{"formula": "AlAs (aluminum arsenide)", "sg": "F-43m", "case": "under [100] uniaxial compressive stress", "xc": "DFT-r2SCAN", "length of the most stretched Al–As bond at 0% compressive strain [Å]": 2.457, "length of the most stretched Al–As bond at 0.8% compressive strain [Å]": 2.455, "length of the most stretched Al–As bond at 2% compressive strain [Å]": 2.452, "length of the most stretched Al–As bond at 4% compressive strain [Å]": 2.448, "length of the most stretched Al–As bond at 6% compressive strain [Å]": 2.445, "length of the most stretched Al–As bond at 8% compressive strain [Å]": 2.442}